With DFT-PBE, we obtain for a (010)-oriented surface of AgK2S4Ta [Fddd] (10.1 Å film) a mean nearest-neighbour distance of 2.545 Å, a slab thickness between the outermost nuclei of 9.214 Å and a shortest interatomic contact of 2.289 Å.
With DFT (LDA), we obtain for the (100) surface of Ni2AlBi [Pmn21] (7.9 Å film) a mean nearest-neighbour distance of 2.432 Å, a slab thickness between the outermost nuclei of 6.346 Å and a shortest interatomic contact of 2.336 Å.
Calculations on the (11-20) surface of CuInSSe [P3m1] (4.0 Å film) with DFT-PBEsol yield a mean nearest-neighbour distance of 2.324 Å, a slab thickness between the outermost nuclei of 2.727 Å and a shortest interatomic contact of 2.267 Å.
Calculations on a (110)-oriented surface of osbornite (NTi) (9.0 Å film) with DFT-PBE yield a mean nearest-neighbour distance of 2.050 Å, a slab thickness between the outermost nuclei of 7.449 Å and a shortest interatomic contact of 1.994 Å.
Calculations on a (010)-oriented surface of ordered Ta0.5Nb0.5As0.5P0.5 [Imm2] (3.4 Å film) with DFT-PBEsol yield a mean nearest-neighbour distance of 2.439 Å, a slab thickness between the outermost nuclei of 4.855 Å and a shortest interatomic contact of 2.406 Å.
Calculations on a (001)-oriented surface of rutile CoF2 (4.8 Å film) with DFT-PBEsol yield a mean nearest-neighbour distance of 1.891 Å, a slab thickness between the outermost nuclei of 3.121 Å and a shortest interatomic contact of 1.868 Å.
With DFT-PBE, we obtain for a (110)-oriented surface of AlAsGeSe [P4/mmm] (16.4 Å film) a mean nearest-neighbour distance of 2.619 Å, a slab thickness between the outermost nuclei of 13.94 Å and a shortest interatomic contact of 2.526 Å.
With r2SCAN+D3(BJ), we obtain for a freestanding sheet of SSb2SeTe [R3m] (1 layer) a mean nearest-neighbour distance of 2.853 Å, a distance between the outermost atomic planes of 6.845 Å and a cell length a of 4.053 Å.
Calculations on a (11-20)-oriented surface of CuPt-type AgPt (5.6 Å film) with DFT-PBEsol yield a mean nearest-neighbour distance of 2.672 Å, a slab thickness between the outermost nuclei of 4.320 Å and a shortest interatomic contact of 2.592 Å.
Calculations on a (11-20)-oriented surface of ordered YSc0.5Al0.5N2 [R3m] (8.2 Å film) with DFT-PBE yield a mean nearest-neighbour distance of 2.130 Å, a slab thickness between the outermost nuclei of 6.919 Å and a shortest interatomic contact of 1.895 Å.
With DFT-PBE, we obtain for a (001)-oriented surface of η-AuSn4 [Ccce] (10.0 Å film) a mean nearest-neighbour distance of 2.822 Å, a slab thickness between the outermost nuclei of 8.915 Å and a shortest interatomic contact of 2.765 Å.
With DFT-PBEsol, we obtain for a (10-10)-oriented surface of N3NbZr2 [P-3m1] (11.0 Å film) a mean nearest-neighbour distance of 2.138 Å, a slab thickness between the outermost nuclei of 9.772 Å and a shortest interatomic contact of 1.957 Å.
With PBE+D3(BJ), we obtain for a sheet of MoReS4 [Cm] (2 layers) a mean nearest-neighbour distance of 2.387 Å, a distance between the outermost atomic planes of 9.319 Å and an avg. interlayer spacing of 6.028 Å.
Calculations on a freestanding sheet of S4SnTi [P2/m] (2 layers) with PBE+D3(BJ) yield a mean nearest-neighbour distance of 2.464 Å, a distance between the outermost atomic planes of 8.594 Å and an avg. interlayer spacing of 5.667 Å.
With DFT-r2SCAN, we obtain for the (100) surface of InI [Cmcm] (4.7 Å film) a mean nearest-neighbour distance of 3.210 Å, a slab thickness between the outermost nuclei of 2.744 Å and a shortest interatomic contact of 3.210 Å.
With DFT-r2SCAN, we obtain for the (001) surface of rock-salt TiC [Fm-3m] (12.9 Å film) a mean nearest-neighbour distance of 2.126 Å, a slab thickness between the outermost nuclei of 10.89 Å and a shortest interatomic contact of 2.078 Å.
With PBE+D3(BJ), we obtain for a freestanding sheet of S4TiV [P2/m] (1 layer) a mean nearest-neighbour distance of 2.371 Å, a distance between the outermost atomic planes of 2.948 Å, a cell length a of 3.253 Å and a b of 5.639 Å.
With DFT-PBEsol, we obtain for a (100)-oriented surface of α-ThSi2-type Si2Sr (8.8 Å film) a mean nearest-neighbour distance of 2.586 Å, a slab thickness between the outermost nuclei of 6.500 Å and a shortest interatomic contact of 2.324 Å.
With DFT-PBE, we obtain for a (010)-oriented surface of ordered GeS0.2Te0.8 [Cm] (8.3 Å film) a mean nearest-neighbour distance of 2.687 Å, a slab thickness between the outermost nuclei of 6.604 Å and a shortest interatomic contact of 2.383 Å.
With DFT-PBE, we obtain for a (11-20)-oriented surface of ordered Hf0.5Ti0.5SiC2 [P3m1] (8.1 Å film) a mean nearest-neighbour distance of 1.907 Å, a slab thickness between the outermost nuclei of 6.987 Å and a shortest interatomic contact of 1.785 Å.
Calculations on a freestanding sheet of ordered SnS0.75Se0.25 [Pm] (2 layers) with rev-vdW-DF2 yield a mean nearest-neighbour distance of 2.661 Å, a distance between the outermost atomic planes of 19.89 Å and an avg. interlayer spacing of 11.38 Å.
With DFT-PBE, we obtain for the (100) surface of HfTiO4 [P21] (14.8 Å film) a mean nearest-neighbour distance of 1.965 Å, a slab thickness between the outermost nuclei of 14.12 Å and a shortest interatomic contact of 1.786 Å.
Calculations on a (110)-oriented surface of Ni3Sn4 [C2/m] (11.6 Å film) with DFT-PBE yield a mean nearest-neighbour distance of 2.572 Å, a slab thickness between the outermost nuclei of 10.88 Å and a shortest interatomic contact of 2.543 Å.
Calculations on a (100)-oriented surface of NbO4Ti [Cmmm] (16.6 Å film) with DFT-PBEsol yield a mean nearest-neighbour distance of 1.930 Å, a slab thickness between the outermost nuclei of 15.88 Å and a shortest interatomic contact of 1.809 Å.